{"compound": "interstitial hydrogen near the interface between SiO₂ and Si(110)", "system": "0.2 Å into the Si from interface 1, bonded to 1 Si at charge +1, bonded to 1 Si at charge -1", "method": "TASK", "remark": "one site in one model; one charge is only metastable; the same calculation in HSE06 missed its lab check", "ε(+1/0) − E_VBM, Si [eV]": 1.17}